DFT results

## TiNbMoAl in P4mm, (110) surface, 6.9 Å film
HSE06 results
density of states within about 0.2 eV of the Fermi level: 0.558 states/eV per atom

## Pb2PdCl6 in P21/c, (001) surface, 4.0 Å film
r2SCAN results
electron affinity: 4.95 eV

## CsCdAs in P4/nmm, no. 129, (100) surface plane, d_slab = 11.5 Å
PBEsol results
calculated band gap: 0.27 eV

## FrLiPo in P4/nmm, no. 129, H_{i}^{0}, 24-atom supercell, elemental reference states
r²SCAN+D4 results
defect formation energy: 1.94 eV

## 4H-SiC in P63mc, no. 186, (10-10) surface plane, H-terminated 5.3 Å slab
LDA results
ionization potential: 5.08 eV

## VMoSe3Te in Imm2, no. 44
PBEsol+DMFT results
largest lasting moment of a d shell in the paramagnet: 0.648 μB
largest instantaneous moment of a d shell: 1.900 μB
mass enhancement of the quasiparticles: 1.523

## CrCoP in Pnma, no. 62, (001) surface plane, d_slab = 13.1 Å
vdW-DF-C09 results
remark: doubtful: it includes the strain energy of another functional's geometry
surface energy: 2.86 J/m²

## V4Al5 in I4/mmm, no. 139, (001) surface plane, d_slab = 7.1 Å
r²SCAN+rVV10 results
calculated band gap: 0.00 eV

## Ag3Cu4 in Cm, no. 8
r²SCAN+D3(BJ)-ATM+SOC results
remark: doubtful: it includes the strain energy of another functional's geometry
energy of formation: 0.11 eV per atom

## TaCo2 in Fd-3m, Na substituting for Co, 1 in 16
PBEsol results
substitution energy: 4.39 eV

## TiMo11 in Cmmm, no. 65, (010) surface plane, d_slab = 19.9 Å
PBEsol results
density of states within about 0.2 eV of the Fermi level: 0.665 states/eV per atom

## HfWTi2O8 in Cmmm, no. 65, Hf_{Ti}^{0}, 24-atom supercell, elemental reference states
HSE06 results
remark: doubtful: it includes the strain energy of another functional's geometry
defect formation energy: -0.98 eV

## CsZnInP2 in C2/m, no. 12
HISS results
calculated smallest direct gap: 1.941 eV

## Rb2RuCl5Br in I4mm, no. 107, (100) surface plane, d_slab = 10.6 Å
r2SCAN results
remark: doubtful: the reference from which the result counts may be unsound
surface energy: 0.10 J/m²

## Pd2AuZn in Fm-3m, no. 225, (110) surface plane, d_slab = 6.6 Å
HSE06 results
work function: 4.88 eV

## SmScSi in I4/mmm, no. 139, (100) surface plane, d_slab = 4.2 Å
r2SCAN results
net moment: 2.18 μB per atom

## Pb2Cd2Sn4Te3S5 in Cm, no. 8
HSE06 results
remark: doubtful: it includes the strain energy of another functional's geometry
energy of mixing from PbCdSn2Te4 and PbCdSn2S4 in the Imma structure: 8.989 meV/atom

## Ti4NbCN4 in R3m, no. 160
SOGGA11 results
density of states within about 0.4 eV of the Fermi level: 0.384 states/eV per atom

## Hf5Fe4Cu in P4/mmm, no. 123, (101) surface plane, d_slab = 9.1 Å
r2SCAN results
remark: doubtful: the cells may be in different spin or electronic states, so their differences needn't come from the stated change
surface energy: 2.85 J/m²

## Ag2WSe4 in I-42m, sheet, 1 layer
r²SCAN+rVV10 results
hole mass (harmonic mean over directions): 0.466 m_e

## LaZrN2 in R-3m, Mo substituting for Zr, 1 in 7
r2SCAN results
density of states within about 0.4 eV of the Fermi level: 0.278 states/eV per atom

## ZrTaC2 in C2/m
r2SCAN results
density of states within about 0.4 eV of the Fermi level: 0.253 states/eV per atom

## ScHfIrPd in F-43m, no. 216
PBEsol results
bulk modulus: 173 GPa

## W6Mo in I4/mmm, no. 139
SevenNet-l3i5 (machine-learned potential) results
volume: 16.2 Å³ per atom